Calculated properties

Compound	Space group	System	Method	Remark	Result
TaW$_{2}$Al$_{6}$	#21	-	PET-MAD-S 1.6 (machine-learned potential)	-	softest optical mode frequency at q = 0 (negative if unstable) -92.94 cm-1
Co$_{4}$Cu$_{3}$Ni	#71	-	SevenNet-l3i5 (machine-learned potential)	-	softest optical mode frequency at q = 0 (negative if unstable) 135.8 cm-1
C4H2N2O4	P21/c	at 6 GPa	SevenNet-0+D3(BJ) (machine-learned potential)	-	softest optical mode frequency at q = 0 (negative if unstable) 112.7 cm-1
AgAu$_{3}$Sb	#15	-	r2SCAN	-	softest optical mode frequency at q = 0 (negative if unstable) 13.54 cm-1
HfZrTi2Fe2Ru2	P-4m2	-	r2SCAN	-	softest optical mode frequency at q = 0 (negative if unstable) 108.2 cm-1
CuAlTe$_{2}$	#160	-	AM05	-	softest optical mode frequency at q = 0 (negative if unstable) 42.02 cm-1
BaSi2	P4332	-	PBEsol	-	softest optical mode frequency at q = 0 (negative if unstable) 54.51 cm-1
Ir$_{2}$Cu$_{4}$Al$_{9}$	#164	-	SevenNet-0 (machine-learned potential)	-	softest optical mode frequency at q = 0 (negative if unstable) 31.09 cm-1
Cd3Zn3S2Se4	P3m1	-	PET-MAD-S 1.6 (machine-learned potential)	-	softest optical mode frequency at q = 0 (negative if unstable) 25.26 cm-1
C26H10F4S4	P21/c	-	PET-MAD-S 1.6+D3(BJ) (machine-learned potential)	-	softest optical mode frequency at q = 0 (negative if unstable) 18.95 cm-1
MgAc$_{2}$O$_{4}$	#139	-	N12	-	softest optical mode frequency at q = 0 (negative if unstable) 61.95 cm-1; mean high-frequency relative permittivity 4.400; directionally averaged long-wavelength refractive index 2.098; refractive index difference n$_{e}$ − n$_{o}$ 0.046
La$_{2}$PdNiSb$_{2}$	#187	-	PET-OMat-S (machine-learned potential)	-	softest optical mode frequency at q = 0 (negative if unstable) -38.98 cm-1
SrV10O15	Cmce	+2% uniaxial strain along [010]	MACE-MPA-0 (machine-learned potential)	-	softest optical mode frequency at q = 0 (negative if unstable) -195.7 cm-1
InGaAlSb3	Cm	-1.5% uniaxial strain along [001]	HSE06	-	softest optical mode frequency at q = 0 (negative if unstable) 52.27 cm-1
C$_{10}$H$_{8}$N$_{2}$S	#2	-	HSE06+D3(BJ)	-	softest optical mode frequency at q = 0 (negative if unstable) 54.25 cm-1
Co$_{2}$NiCuAl$_{4}$	#38	-	PET-OMat-S (machine-learned potential)	-	softest optical mode frequency at q = 0 (negative if unstable) 96.57 cm-1
SrO$_{3}$	#113	-	MACE-MPA-0 (machine-learned potential)	-	softest optical mode frequency at q = 0 (negative if unstable) 32.26 cm-1
La₂ScAlSe₆	Fm-3m	-	PET-OMat-S (machine-learned potential)	-	softest optical mode frequency at q = 0 (negative if unstable) -110.1 cm-1
monoclinic CBr$_{4}$	-	-	rev-vdW-DF2	-	softest optical mode frequency at q = 0 (negative if unstable) 13.58 cm-1
MgZn4S3Se2	I-4m2	-	PET-MAD-S 1.6 (machine-learned potential)	-	softest optical mode frequency at q = 0 (negative if unstable) 53.30 cm-1
Sn$_{2}$LaPt	#63	-	PET-MAD-S 1.6 (machine-learned potential)	-	softest optical mode frequency at q = 0 (negative if unstable) 37.57 cm-1
Hf2PdSi2	C2/m	-	PET-OMat-S (machine-learned potential)	-	softest optical mode frequency at q = 0 (negative if unstable) 88.35 cm-1
Ti$_{3}$Co$_{5}$Al$_{2}$	#123	-	PBEsol	-	softest optical mode frequency at q = 0 (negative if unstable) 85.78 cm-1
Ge$_{4}$SSe$_{2}$Te	#123	-	PET-MAD-S 1.6 (machine-learned potential)	-	softest optical mode frequency at q = 0 (negative if unstable) -149.9 cm-1
Pd$_{3}$Cu$_{7}$	#12	-	MACE-MPA-0 (machine-learned potential)	-	softest optical mode frequency at q = 0 (negative if unstable) 76.71 cm-1
HfZrAg	#123	-	PBEsol	-	softest optical mode frequency at q = 0 (negative if unstable) 65.01 cm-1
Cd$_{5}$BeSe$_{4}$Te$_{2}$	#156	-	r2SCAN	-	softest optical mode frequency at q = 0 (negative if unstable) 19.15 cm-1
C4H6I2N2Zn	Cmcm	at 2 GPa	HSE06+D3(BJ)	-	softest optical mode frequency at q = 0 (negative if unstable) -236.2 cm-1
Ag2POF5	Imm2	-	PBEsol	doubtful: two programs disagree under PBEsol	softest optical mode frequency at q = 0 (negative if unstable) -40.76 cm-1
Ti$_{4}$Co$_{2}$AgIn$_{4}$	#10	-	SevenNet-l3i5 (machine-learned potential)	-	softest optical mode frequency at q = 0 (negative if unstable) 44.36 cm-1
UNi$_{5}$	#216	(001) plane strained biaxially by +2%	GAM	-	softest optical mode frequency at q = 0 (negative if unstable) 102.1 cm-1
CeLaCd3Pb3	P-4m2	-	SevenNet-0 (machine-learned potential)	-	softest optical mode frequency at q = 0 (negative if unstable) 37.87 cm-1